DFT results

Calculations on AlGa7SbP2As5 [No. 6] with r2SCAN meta-GGA yield an electron effective mass of 0.09 electron masses. Calculations on PbGeO4 [No. 31] with AM05 yield an electron effective mass of 0.92 electron masses. Calculations on a freestanding sheet of Bi2Te3 [No. 166] (2-layer stack) with DFT-LDA yield an electron effective mass of 0.08 electron masses. With r²SCAN+rVV10, we obtain for a freestanding sheet of 1T-SnSSe (5-layer stack) an electron effective mass of 0.35 electron masses.